Calculated properties

Calculations on trigonal CaIr<sub>2</sub>O<sub>6</sub> (space group P-31m, no. 162) with r2SCAN yield a bulk modulus B of 111 GPa.
Calculations on monoclinic AuIn<sub>3</sub>Sn (space group C2/m, no. 12) with r2SCAN yield an unscreened plasma frequency of 5.41 eV, a Fermi velocity v<sub>F</sub> (rms) of 8.49 ×10⁵ m/s, a bulk resistivity × electron mean free path of 15.2 ×10⁻¹⁶ Ω m², a smallest principal plasma frequency of 5.09 eV, a largest principal value of ω<sub>p</sub> of 5.91 eV and a ρλ along the most favorable axis of 13.2 ×10⁻¹⁶ Ω m².